[optB88-vdW//rev-vdW-DF2] reaction SiBr2I* → SiBrI* + Br* on Si-terminated ZrSi2(021) (axes c < a < b) (remark: the same calculation in rev-vdW-DF2 missed its lab check; the saddle is mainly another motion than the bond's breaking): activation barrier relative to the adsorbed reactant = 0.28 eV
[r2SCAN+rVV10] clean InSb(110), reaction PH2C(CH3)3(g) → PHC(CH3)3* + H* (dissociative adsorption; PHC(CH3)3 goes to the In atom and H to the Sb atom) at two bonded surface atoms (bare In and bare Sb), 1.80 nm² cell (remark: not checked against measurements): ΔE_ads before reaction (negative if bound) = -1.05 eV, overall reaction energy, from the separated reactants to the product = -0.29 eV
[HISS] Ga vacancy near the interface of Si3N4 on polar Al0.25Ga0.75N, 3.9-Å depth in Al0.25Ga0.75N relative to interface 2, (000-1) (N-polar) Al0.25Ga0.75N face adjoining Si3N4, bonded to 4 N atoms (remark: one site in one model; the defect moves or rebonds away from this site; the same calculation in HSE06 missed its lab check): energy of the +4/+3 transition level relative to the valence-band edge of Al0.25Ga0.75N = 0.67 eV, energy of the +3/+1 transition level relative to the valence-band edge of Al0.25Ga0.75N = 1.12 eV
[HISS + one-dimensional multiphonon theory with HSE06 coupling] 4H-carborundum, sulfur at the carbon position adjacent to germanium at the silicon position (SC–GeSi), on the hexagonal C and hexagonal Si sites, net moment 0 μB at charge +2 and 1 μB at charge +1 (remark: the pair isn't bound at some charges; from an extrapolated curve; near or past the s-wave limit, so it only shows fast capture; such values missed their lab check badly, and real capture can be far faster): direct multiphonon electron capture cross-section at 300 K, charge state +2 = 6.5e-13 cm²
[r2SCAN+rVV10 with PBEsol's Born charges and ε∞] perovskite KTaO3 with 6 Nb for Ta in 8 formula units, one quasi-random cell, stress-free, space group Cm, pseudocubic axes a ≤ b ≤ c, single domain at 0 K and fixed strain (remark: this method missed its lab check; functionals disagree over twofold along one direction; the cell is polar, so this may be a frozen ferroelectric's response; one mode may be slightly unstable; the soft mode is very sensitive to the pseudopotentials): average static dielectric constant = 67.0, static εr (E ∥ a) = 72.4, static dielectric constant along b = 72.4, c-axis static dielectric constant = 56.1
[RPBE] SiO2 on Si0.5Ge0.5(001) strained to Si, Si dangling bond (backed by two Si and one Ge, a centre of the Pb family) near the interface, 0.9 Å into the Si0.5Ge0.5 from interface 1, total charge 0, reaction: Si-F + H2O → Si-OH + HF (remark: one path at one site in one model; not checked against measurements): barrier height for the reverse reaction = 0.83 eV
[r²SCAN] In-Ga-Zn oxide (amorphous, 1:1:2 metal atomic ratio), O atom (bonded to 1 In, 1 Ga and 2 Zn; 3.57 Å from the defect) at an O vacancy (charge +2; the missing O was bonded to 2 In and 2 Zn; nearest metals Zn at 2.3 Å, In at 2.3 Å, In at 2.4 Å, Zn at 2.9 Å and Zn at 3.2 Å) (remark: such values missed their lab check; a learned potential made the glass; includes a lasting rearrangement of the glass): ¹⁷O QCC (C_Q) = 4.15 MHz, quadrupolar asymmetry parameter ηQ = 0.62
[ωB97X-D3(BJ)] gas-phase abstraction TS connecting the reactants Ti(CH3)Cl3 + NH2 to the products Ti(CH2)Cl3 + NH3, S = 1/2 pathway: bond-breaking C···H distance = 1.29 Å, MBO(C–H) for the breaking bond = 0.49, r_N–H (forming bond) = 1.30 Å, Mayer bond order of the forming N-H bond = 0.50
[GGA-PBEsol] nitrogen diffusion along the (10-12)[1-210] symmetric tilt grain boundary in hexagonal close-packed ruthenium (remark: the same calculation in r2SCAN missed its lab check): ΔE for moving the solute from its most stable bulk Ru site to the segregation site (negative = downhill) = -1.06 eV
[r²SCAN] B at the coincidence interface of Ru(0001) with TiN(001), one solute atom per 1.01 nm², matched at 16:11 surface cells, rotated by 4.3°, TiN strained by 3.1% and -0.2% (remark: not checked against measurements; an idealized interface, with no sites tried inside the TiN): lowest segregation energy, referenced to an interstitial site in bulk Ru (negative values favour segregation) = -1.57 eV
[r2SCAN+rVV10] fluorinated monoclinic ZrO2(-111), with 18.0 F per nm², reaction Zr* + 4 F* + H2(g) → Zr vacancy + ZrHF3(g) + HF(g) at a top Zr atom (originally bonded to 6 F; already out on the surface, 6.4 Å from its lattice site), in a rebuilt form of the surface, 1.33 nm² cell (remark: this method missed its lab check on which materials etch; the surface has many rebuilt forms, and lower ones may exist; the surface is metastable, as it has a lower form): overall reaction energy per removed atom = 4.78 eV
[HSE] hexagonal molybdenum(IV) telluride, rhodium at the molybdenum position (RhMo) (remark: this charge state isn't settled): nearest-neighbour Rh–Te distance, charge state +2 = 2.61 Å, Rh displacement from the ideal lattice site, charge state +2 = 0.25 Å
[rev-vdW-DF2] 6-layer stack of BN in Ab Bc Ab Bc Ca Ab stacking, registry given bottom first, anions in caps (remark: not checked against measurements): avg. ESP at layer 2 atoms minus avg. ESP at layer 1 atoms (bottom-up numbering) = 157.1 mV, avg. ESP at layer 3 atoms minus avg. ESP at layer 2 atoms (bottom-up numbering) = -128.9 mV, avg. ESP at layer 4 atoms minus avg. ESP at layer 3 atoms (bottom-up numbering) = 136.5 mV, avg. ESP at layer 5 atoms minus avg. ESP at layer 4 atoms (bottom-up numbering) = 139.9 mV, avg. ESP at layer 6 atoms minus avg. ESP at layer 5 atoms (bottom-up numbering) = 108.0 mV
[r2SCAN with half a core hole] amorphous gallium zinc oxide with an atomic Ga:Zn ratio of 5:1, O atom (neighbours Ga at 1.86 Å (which has 5 O), Ga at 1.87 Å (5 O), Ga at 2.06 Å (5 O), Zn at 2.43 Å (5 O)), defect-free, melt-quenched sample 5, broadened by 1 eV, energy scale aligned to the experimental peak of ZnO (remark: not checked against measurements; a learned potential made the glass): maximum cross-section σ_max of the 1st of 3 O K-edge absorption peaks = 0.97 Mb, absolute height of the 2nd of 3 peaks in the oxygen K-edge absorption spectrum = 0.91 Mb, O K-edge XANES intensity at the top of peak 3 of 3 (as a cross section) = 0.78 Mb
[HISS] beta-gallia, vacancy on the gallium sublattice adjacent to nitrogen at the oxygen position (VGa–NO), Ga site with 4 O neighbours at a mean 1.84 Å and O site with 3 Ga neighbours at a mean 1.87 Å, magnetic moment 1 μ_B at q = -1 and 0 μ_B at q = -2, metastable configuration at q = -2 (remark: one charge is never the lowest (negative U); the host also self-traps holes; such barriers missed their lab check, and real ones can be far lower): Marcus barrier for valence-band hole capture by the -2 charge state = 1.06 eV
[DD-r2SCAN] AlN (aluminium nitride), hydrogen interstitial defect adjacent to magnesium at the aluminum position (H_i–Mg_Al), spin magnetic moments of 1 and 0 μB in charge states -1 and -2, respectively (remark: one charge is never the lowest (negative U); the pair isn't bound at some charges; such barriers missed their lab check, and real ones can be far lower): classical activation energy for electron capture at charge -1, from the CC diagram = 0.38 eV, nonradiative electron capture barrier in the Marcus approximation, charge state -1 before capture = 0.54 eV, Marcus barrier for valence-band hole capture by the -2 charge state = 0.61 eV
[r2SCAN+rVV10 on r2SCAN geometries] an extra Mo atom in amorphous TeO2, charge 0, mean over cells (remark: not checked against measurements; a learned potential made the glass; a saddle is unconfirmed; a lower path may be missing): overall barrier to travel 10 Å from the most stable position = 4.79 eV
[RPBE] Cu at the Σ9 (114)[1-10] symmetric tilt grain boundary in fcc Ir, one solute atom per 1.25 nm² (remark: the same calculation in r2SCAN missed its lab check): solute segregation energy to the lowest-energy site from a substitutional site in bulk Ir (negative if bound) = -0.44 eV
[rev-vdW-DF2 on r2SCAN+rVV10 geometries] SiN:H (Si-rich, amorphous, H content 13 at.%, model Si52N56H16), reaction Si-Si + H2 → Si-H + H-Si of one molecule with one Si-Si bond, at one 2.37 Å bond picked as typical, with the attacked Si bonded to 2 N and 2 Si, and the leaving Si to 1 H, 2 N and 1 Si at angles of 100°, 114° and 119° to the bond (remark: not checked against measurements; the glass is a bond-switching model): energy of the unreacted molecule adjacent to the bond vs. the isolated molecule and guest-free glass = -0.12 eV
[r2SCAN+rVV10] free-standing 2H-WS2 monolayer with F replacing one S atom and a neighbouring S atom missing from the same plane (remark: not checked against measurements): neutral-defect formation energy versus F2(g) and α-S = 2.63 eV
[binary-encounter-Bethe (BEB) theory on G0W0 levels//ωB97X-D3(BJ)] gaseous SnMe(OH)2, name: dihydroxo(methyl)tin (remark: not checked against measurements): electron-impact total ionization cross section (TICS) at 10 eV = 0.165 Å², electron-impact total ionization cross section (TICS) at 12 eV = 0.515 Å², electron-impact total ionization cross section (TICS) at 15 eV = 1.73 Å², electron-impact total ionization cross section (TICS) at 20 eV = 4.26 Å², electron-impact total ionization cross section (TICS) at 30 eV = 7.75 Å², electron-impact total ionization cross section (TICS) at 50 eV = 10.7 Å²
[r2SCAN+rVV10] hydroxylated monoclinic ZrO2(-111), with 4.5 bridging OH per nm², reaction O-H* + Zr(NEt2)4 → O-Zr(NEt2)3* + HNEt2 (first ligand exchange), 1.33 nm² cell (remark: includes a rearrangement of the surface): zero-point energy correction to the adsorption energy before reaction = -0.02 eV
[DD-PBE0 on HSE06 geometries] monoclinic hafnium dioxide (space group #14), zirconium at the hafnium position adjacent to nitrogen at the oxygen position (ZrHf–NO), charge 0, spin 1/2, on the O site with 3 Hf at a mean 2.08 Å, about C1 symmetry, nucleus: Hf with 6 O at 2.04 to 2.23 Å and 1 N at 2.10 Å, 2.1 Å from the atom with the most spin (remark: this charge is never the stable one; the isotropic part lacks core polarization): isotropic component of the ¹⁷⁷Hf hyperfine tensor = -23.6 MHz, ¹⁷⁷Hf anisotropic hyperfine parameter b (A∥ = a + 2b) = -0.85 MHz
[HSE] free-standing single layer of 1T-PtS2 with one adsorbed platinum atom (remark: not checked against measurements): binding energy of the free neutral atom to the sheet (positive if bound) = 2.59 eV
[r2SCAN+rVV10] ferroelectric Pca2_1 Hf0.5Zr0.5O2(001) film sandwiched between O-terminated IrO2(100) electrodes under short-circuit conditions, 8 cation planes thick, ordered alloy, rutile IrO2 strained to fit the film, abrupt single-domain model, polarization counted from cubic fluorite, with 1/2 O added and 1/2 H added for each outermost cation at its top interface, polarized toward the top interface, at the interface that the polarization points toward (remark: not checked against measurements; the film reconstructed here): max. height of film O above the film's terminating cation layer = 1.32 Å
[optB86b-vdW] ZrSSe (S-Zr-Se from the bottom) on HfSe2 bilayer sliding from AbC AbC to AbC BcA stacking, sites labeled bottom to top, uppercase for anions and lowercase for cations, strained to the same lattice parameter (remark: not checked against measurements; sensitive to the choice of valence shells): interlayer binding energy, AbC AbC stacking = 22.26 meV/Å², sliding energy barrier from AbC AbC stacking = 32.35 meV per unit cell, sliding barrier per area out of AbC AbC stacking = 2.702 meV/Å², sliding barrier out of AbC BcA stacking = 2.72 meV per unit cell, peak shear stress τ_max, sliding from the AbC AbC stacking = 484 MPa
[RPBE on r2SCAN geometries] Ti3SiC2 (space group P63/mmc), Sb migration by the interstitial mechanism (remark: not checked against measurements; a lower path may be missing): migration energy in the (001) plane = 1.52 eV, highest saddle-point energy along the Sb diffusion path relative to bulk Sb = 3.06 eV
[r2SCAN+rVV10//rev-vdW-DF2] reaction Si(CH3)2* → SiCH3* + CH3* on Al/Cu-terminated η2-CuAl(001) (axes b < c < a) (remark: not checked against measurements): reaction energy E_rxn, non-interacting separate adsorbates = -0.39 eV
[r2SCAN-D4/SMD//B3LYP-D4 with no outer waters] [Ru(C5H7O2)(H2O)4]²⁺ + C5H7O2⁻ = [Ru(C5H7O2)2(H2O)2]⁺ + 2 H2O (aqueous), ligand, in any protonation state: acetylacetonate (remark: the same calculation in ωB97M-V/SMD missed its lab check; the method's mean absolute error on like measurements is 10.1 log units): decadic logarithm of the complexation constant at 25 °C = 26.2
[PBEsol on HSE06 geometries] C (carbon) (space group #227), substitutional osmium atom (OsC), charge -1, spin 1/2, about C3v symmetry, nucleus: Os with 12 C at 1.82 to 2.59 Å, part of the defect and with the most spin (remark: transition-metal guests' couplings missed their lab check; much of the isotropic part may be the PAW potential's error; the PAW potential made test molecules' isotropic parts too large; the orbital term is left out, and may be large; the isotropic part lacks core polarization): isotropic hyperfine parameter a of ¹⁸⁹Os = 28.6 MHz
[PBEsol on r2SCAN geometries] Al3Ni2 (space group #164), beryllium diffusing by the vacancy mechanism, Ni-site substitutional–vacancy pair, vacancy also on the Ni site (remark: not checked against measurements): solute–vacancy binding enthalpy at 0 K (positive when the pair is bound) = 0.04 eV
[GGA-PBEsol] interfacial diffusion of Bi at the Rh(111)/α-quartz SiO2(0001) coincidence interface with O termination, near-coincidence 13:4 cell, rotated through 13.9°, SiO2 layer under -1.5% and -1.5% in-plane strain (remark: the same calculation in r2SCAN missed its lab check; an idealized interface): Q ∥ [-101] (incl. any defect formation) = 2.84 eV, Q ∥ [1-21] (incl. any defect formation) = 2.84 eV